Computed values

r2SCAN+SOC gives a mercury-for-gallium substitution (Hg_Ga) (site 1 of 3) in orthorhombic Sr₂NiZn₃Ga₄ (C222, orthorhombic) (1 in 12) (remark: doubtful: it includes the strain energy of another functional's geometry) a substitution energy of 0.15 eV.
LDA gives an indium-for-magnesium substitution (In_Mg) in tetragonal BaMgAl₃ (I4̄m2, tetragonal) (1 in 9) (remark: doubtful: it includes the strain energy of another functional's geometry) a substitution energy of -0.53 eV.
PBEsol predicts that a silicon-for-aluminum substitution (Si_Al) (next to 8 Al and 4 Ti) in tetragonal TiMoAl₆ (P4/mmm, tetragonal) (1 in 24) has a substitution energy of -0.18 eV.
MACE-MPA-0 (machine-learned potential) gives Be substituting for Al (site 2 of 4) in Al7P2As5 (I-4m2) (1 in 14) a substitution energy of 0.98 eV.
HSE06 gives a copper-for-cadmium substitution (Cu_Cd) (site 1 of 3) in monoclinic Cd₅S₃Se₂ (C2, monoclinic) (1 in 15) (remark: doubtful: it includes the strain energy of another functional's geometry) a substitution energy of 1.74 eV.
r2SCAN predicts that a tellurium-for-phosphorus substitution (Te_P) (4-fold site) in tetragonal Sr₂Pd₄P₃ (I4̄m2, tetragonal) (1 in 15) has a substitution energy of 0.49 eV.
r2SCAN gives a molybdenum-for-silicon substitution (Mo_Si) in tetragonal Zr₂Si (I4/mcm, tetragonal) (1 in 8) a substitution energy of 3.39 eV.
PBEsol predicts that Ge substituting for As in Pd4Cu3As (I4/mmm) (1 in 4) has a substitution energy of -0.70 eV.